| crystal | space group | system | method | result |
|---|---|---|---|---|
| Mg2Sn2PbTe5 | I4mm | +2% strain applied along the [110] axis | r2SCAN | total energy per atom referenced to zero strain 3.673 meV atom⁻¹; uniaxial stress (tension positive) 1.850 GPa |
| Ti2BaO5 | C2/m | +2.25% [100]/[010] shear strain | SevenNet-l3i5 (machine-learned potential) | total energy per atom referenced to zero strain -0.214 meV atom⁻¹; shearing stress (τ) 1.592 GPa |